Computed values

crystal & symmetry & theory & net magnetic moment [μB per atom] \\
\hline
LiMgCd$_3$InO$_6$ & Fdd2, no. 43 & r2SCAN meta-GGA & 0.00 \\
KCu$_3$Ni$_3$In(P$_2$O$_7$)$_4$ & P2, no. 3 & r2SCAN+U & 0.00 \\
TiAl2Ge & I4/mmm & DFT-LDA & 0.00 \\
RhTe & P21/c & r2SCAN+rVV10 & 0.00 \\
marcasite-type FeSe$_2$ & Pnnm, no. 58 & r2SCAN+rVV10 & 0.00 \\
CsRbAg$_2$PdTe$_3$ & Cmce, no. 64 & r2SCAN+rVV10 & 0.00 \\
KMo$_3$Si$_6$N$_{12}$ & P$\bar{6}$2m, no. 189 & r2SCAN+rVV10 & 0.00 \\
Mo$_2$NiPt & Pmma, no. 51 & r2SCAN meta-GGA & 0.00 \\
LaPdGeO & P4/nmm & r2SCAN meta-GGA & 0.00 \\
Ga6Te5Se & Cmc21 & r2SCAN+rVV10 & 0.00 \\
Li$_2$Mg$_2$W$_2$O$_9$ & P3c1, no. 158 & r2SCAN meta-GGA & 0.00 \\
Zn$_2$SiS$_4$ & C222$_1$, no. 20 & r2SCAN meta-GGA & 0.00 \\
MgCd$_{15}$Zn$_{16}$Te$_{31}$S & Cm, no. 8 & HSEsol & 0.00 \\
Ag$_4$HgCdGe$_2$S$_8$ & P$\bar{4}$, no. 81 & r2SCAN meta-GGA & 0.00 \\
TiSi$_2$O$_6$ & C2/c, no. 15 & r2SCAN meta-GGA & 0.00 \\
Pt$_{12}$AlSn$_{11}$Te$_{12}$ & P1, no. 1 & r2SCAN+rVV10 & 0.00 \\